Computed values

Crystal & Space group & System & Theory & Remark & Result \\
\hline
LiGeP & P3m1 & - & PBEsol & without LO-TO splitting & highest zone-center phonon frequency 364 cm-1 \\
BaWSe4 & I41/amd & - & HSE06 & - & calculated band gap 1.7 eV \\
NdCuP$_2$ & I$\bar{4}$m2 & - & PBEsol+SOC & - & net magnetic moment 0.8 μB/atom \\
SrMg$_2$Sn$_2$ & I4/mmm & +2.4% strain along [110], no Poisson relaxation & r2SCAN & - & density of states within about 0.2 eV of the Fermi level 0.273 states/eV per atom; energy relative to the unstrained cell 3.119 meV/atom; uniaxial stress, positive in tension 1.446 GPa \\
PbSnSSe & P2$_1$/m & - & r2SCAN & - & volume 28 Å³/atom \\
Li$_2$RhSb & F$\bar{4}$3m & - & SevenNet-0 (machine-learned potential) & - & bulk modulus 87 GPa \\
Cu$_2$MgGeTe$_4$ & I$\bar{4}$2m & - & MS2 & doubtful: it includes the strain energy of another functional's geometry & formation energy -0.3 eV/atom \\
BaSrZn$_4$ & Immm & - & PET-OMat-S (machine-learned potential) & - & formation energy -0.2 eV/atom \\